Calculated properties

## hydroxylated monoclinic ZrO2(-111) surface (4.5 bridging OH/nm²), surface Zr atom (bonded to 6 O, and to O of the adsorbate; 1.8 Å below the adsorbate-free surface's top heavy atom) beside the adsorbed product of the step OH* + MeSO3H → O3SMe* + H2O, θ = 0.75 nm⁻²
r2SCAN on r2SCAN+rVV10 geometries results
remark: the product may have lower forms
Bader charge of Zr (ground state): 2.66 e
Bader charge of Zr (with the core hole, counting its charge): 2.71 e